Simulation summary

r²SCAN+rVV10 gives Ti substituted at Al sites of the Al3Sc(111)/graphene bilayer coincidence interface (a single solute atom per 0.87 nm², 3:16 in-plane cell ratio, misoriented by 30°, graphene strained 1.8%/1.8%) (remark: not checked against measurements; an idealized interface, with no sites tried inside the graphene) a substitutional-solute segregation energy to the Al3Sc fracture surface from bulk Al3Sc (negative for favorable segregation) of 0.05 eV.